{"compound": "Au(AsF6)F", "space_group": "Imma", "system": "197Au Mössbauer spectrum", "method": "r²SCAN", "ΔEQ(Au) [mm/s]": 2.52, "zz component of the Au electric-field-gradient tensor in its principal axis system [×10²¹ V/m²]": 22.8, "Au quadrupolar asymmetry parameter ηQ": 0.52}
{"compound": "VPt₆Sb", "space_group": "P4/mmm, #123", "method": "r²SCAN", "universal anisotropy": 0.15}
{"compound": "Ba₄Bi₂O", "space_group": "I4mm, #107", "system": "F-for-O substitution (F(O))", "method": "r2SCAN+rVV10 with HSE06 band edges", "charge-state transition level (+1/0) referenced to the VBM [eV]": 1.06}
{"compound": "SrY₂Si₃O₁₀", "space_group": "P1̄, #2", "system": "vanadium-for-Y substitution, Wyckoff 2i, x = 0.34, y = 0.24, z = 0.69, growth conditions giving the defect its lowest formation energy", "method": "r2SCAN with HSE06 band edges", "defect formation enthalpy with the Fermi energy at midgap [eV]": 0.40}
{"compound": "BaAl2Ge2O8", "space_group": "C2/c", "system": "Tb on Ba's site, in the growth that favours it most", "method": "r2SCAN with HSE06 band edges", "ΔEf(q = +1) with the Fermi energy at the VBM [eV]": -1.46}
{"compound": "gamma-InSe", "space_group": "R3m, #160", "method": "MS2", "computed direct band gap [eV]": 1.07, "measured": "smallest direct gap 1.35 eV (rhombohedral)"}
{"compound": "Ta₂Ir₂InSb", "space_group": "I4̄2d, #122", "method": "r²SCAN", "Ir quadrupolar coupling magnitude [MHz]": 161, "position of the highest-frequency peak in the iridium NQR spectrum [MHz]": 91.4}
{"compound": "Zn2OS", "space_group": "I-42d", "system": "F on S's site, in the growth that favours it most", "method": "r2SCAN with HSE06 band edges", "defect formation enthalpy with the Fermi energy at midgap [eV]": -0.19}
{"compound": "Mn₂N", "space_group": "Cmcm, #63", "method": "r²SCAN", "magnetic moment [μB per atom]": 0.0}
{"compound": "Zn₂CrN₃", "space_group": "Cmc2₁, #36", "method": "r2SCAN+SOC", "magnetic anisotropy constant K [MJ/m³]": 0.0084, "magneto-crystalline anisotropy energy E_MCA [meV per magnetic atom]": 0.0035}
{"compound": "SrIrF₆", "space_group": "P1̄, #2", "system": "193Ir Mössbauer spectrum", "method": "r²SCAN", "ΔEQ(Ir) [mm/s]": -6.34, "zz component of the Ir electric-field-gradient tensor in its principal axis system [×10²¹ V/m²]": -41.1, "Ir quadrupolar asymmetry parameter ηQ": 0.01}
{"compound": "CoS2O6F2", "space_group": "P-3", "system": "at 300 K", "method": "r2SCAN+U+rVV10", "a-axis lattice thermal conductivity [W/m-K]": 3.2, "LTC along the b-axis [W/m-K]": 3.2, "c-axis lattice thermal conductivity [W/m-K]": 0.92}